First-principles data

When Al-doped SiGe (F-43m, 2.2×10²⁰ cm⁻³, 0.926% of Ge sites substituted) (ordered alloy, periodic array of neutral dopants, at the undoped r2SCAN lattice, no spin-orbit coupling) is calculated with DFT-r2SCAN (remark: not checked against measurements), the height of the L valley above the bottom of the conduction band in the pure host is 0.421 eV and the change from undoped to doped in the band-edge-referenced energy of the L conduction valley is 0.005 eV. When the Si–N bond-breaking reaction of SiF3-NHSiH3 (a cluster representing silicon nitride) with F⁻ and NH4⁺ in water (3 further explicit waters, etchant at 1 mol/L, its parts already together, associative path) is calculated with ωB97M-V/SMD//B3LYP-D4 (remark: this method missed its lab check), the ΔG(separated reactants → adduct Int4) at 25 °C is -57.7 kJ mol⁻¹, the Gibbs free energy of the fifth transition state (Si–N bond cleavage) relative to the separated reactants at 25 °C is -36.6 kJ mol⁻¹ and the G_rel of the product complex (25 °C, reference: infinitely separated reactants) is -53.9 kJ mol⁻¹. We ran a collision-limit estimate on r2SCAN-D4//PBE0-D3(BJ) on the gas-phase reaction Zn(acnac)2 → Zn(acnac) + acnac (acnac: 4-methylamino-3-penten-2-onato) (remark: not checked against measurements) and found that its log10 of an upper bound on the high-pressure rate constant in s⁻¹ at 200 °C is -22.5, its log10 of an upper bound on the high-pressure rate constant in s⁻¹ at 300 °C is -14.9 and its log10 of an upper bound on the high-pressure rate constant in s⁻¹ at 400 °C is -9.6. We ran DFT-r2SCAN on YRe2 (space group P63/mmc) (r2SCAN structure) and found that its ballistic conductance per unit area across the (0001) plane is 0.608 ×10¹⁵ S/m², its ballistic conductance per unit area across the (10-10) plane is 0.481 ×10¹⁵ S/m², its ballistic conductance per unit area across the (11-20) plane is 0.498 ×10¹⁵ S/m² and its ballistic conductance per unit area across the (10-11) plane is 0.555 ×10¹⁵ S/m².